First-principles data

We ran DFT (r2SCAN) on K2Cu(CO3)2 (C2/m) and found that its max. atomic moment is 0.67 μB, its saturation magnetization is 0.08 T and its energetic preference for ferromagnetism over the lowest-lying alternative ordering is 0.0 meV per magnetic atom.